Simulation summary

crystal; symmetry; case; method; average nearest-neighbor distance [angstrom]; mean bond length between the Ga site and its 6 nearest neighbours [angstrom]
SbGaO3; Pnma; cell parameters taken from SbInO3; r²SCAN; 1.936; 2.199